At the r2SCAN+rVV10 level, AuPS2 (Cm) shows a V/N of 22 Å3/atom.
At the r2SCAN level, SrCaAu (I4mm) shows a V/N of 32 Å3/atom.
At the r2SCAN level, ZrTi<sub>4</sub>Ni (P4/mmm, No. 123) shows a V/N of 17 Å3/atom.
According to r2SCAN, Cu<sub>4</sub>Al<sub>3</sub> (R-3, No. 148) has a V/N of 13 Å3/atom.
At the r2SCAN+rVV10 level, K<sub>3</sub>Ce<sub>3</sub>CrS<sub>8</sub> (R-3m, No. 166) shows a V/N of 27 Å3/atom.
According to r2SCAN, Rb<sub>2</sub>PuSi<sub>3</sub>O<sub>9</sub> (P6<sub>3</sub>/m, No. 176) has a V/N of 16 Å3/atom.
At the r2SCAN level, Zr<sub>2</sub>Ru<sub>5</sub>GaB<sub>2</sub> (P4/mbm, No. 127) shows a V/N of 13 Å3/atom.
According to r2SCAN, LiAgZnF<sub>6</sub> (P4<sub>2</sub>nm, No. 102) has a V/N of 12 Å3/atom.
According to r2SCAN, LiRa<sub>2</sub>ReO<sub>6</sub> (Fm-3m, No. 225) has a V/N of 14 Å3/atom.
According to r2SCAN, MgGa<sub>2</sub>Ge<sub>2</sub> (P-3m1, No. 164) has a V/N of 20 Å3/atom.
According to r2SCAN+U, YbMnF<sub>6</sub> (P-1, No. 2) has a V/N of 15 Å3/atom.
At the r2SCAN level, Ti<sub>2</sub>MnFeIr<sub>2</sub>Ga<sub>2</sub> (P-4m2, No. 115) shows a V/N of 14 Å3/atom.
At the r2SCAN+rVV10 level, InGaBr3 (P21/c) shows a V/N of 32 Å3/atom.
At the r2SCAN level, CaPd2Sb (R-3m) shows a V/N of 22 Å3/atom.
At the r2SCAN+rVV10 level, C<sub>12</sub>H<sub>9</sub>Br<sub>2</sub>IN<sub>2</sub>Zn (P-1, No. 2) shows a V/N of 13 Å3/atom.
At the r2SCAN+U+rVV10 level, Li<sub>2</sub>Ni(CO<sub>3</sub>)<sub>2</sub>·4H<sub>2</sub>O (P2<sub>1</sub>/c, No. 14) shows a V/N of 8 Å3/atom.
At the r2SCAN level, CrRh<sub>5</sub>Pd<sub>2</sub> (I4/mmm, No. 139) shows a V/N of 14 Å3/atom.
At the r2SCAN level, La4RuZn2 (C2/m) shows a V/N of 28 Å3/atom.
At the r2SCAN level, double perovskite Ba<sub>2</sub>TmSbO<sub>6</sub> shows a V/N of 15 Å3/atom.
According to r2SCAN+rVV10, MgSb<sub>2</sub>Se<sub>4</sub> (Cmc2<sub>1</sub>, No. 36) has a V/N of 27 Å3/atom.
According to r2SCAN+U, SrFe<sub>4</sub>Am<sub>3</sub>O<sub>12</sub> (Pm, No. 6) has a V/N of 12 Å3/atom.
At the r2SCAN level, MnNbPdSe<sub>4</sub> (Cm, No. 8) shows a V/N of 21 Å3/atom.
According to r2SCAN, CaBiO<sub>3</sub> (P2<sub>1</sub>/c, No. 14) has a V/N of 14 Å3/atom.
According to r2SCAN, Ba2SrCaPd (P4/mmm) has a V/N of 47 Å3/atom.
At the r2SCAN+rVV10 level, Cs<sub>2</sub>Sr<sub>2</sub>BiAs (P4mm, No. 99) shows a V/N of 45 Å3/atom.
At the r2SCAN+rVV10 level, SnP<sub>2</sub>O<sub>3</sub>Cl<sub>8</sub> (P-1, No. 2) shows a V/N of 23 Å3/atom.
At the r2SCAN+U level, Bi2Fe2Al2O9 (Pbam) shows a V/N of 13 Å3/atom.
According to r2SCAN, TaNb6Ge (R-3m) has a V/N of 18 Å3/atom.
At the r2SCAN level, TiRhAuZn (P4mm) shows a V/N of 15 Å3/atom.
According to r2SCAN+rVV10, the potassium bismuth uranium selenide K3Bi3USe8 (R-3m) has a V/N of 32 Å3/atom.
At the r2SCAN level, SrCuSbS<sub>3</sub> (P2<sub>1</sub>/m, No. 11) shows a V/N of 23 Å3/atom.
At the r2SCAN level, LuAl (Pbcm) shows a V/N of 22 Å3/atom.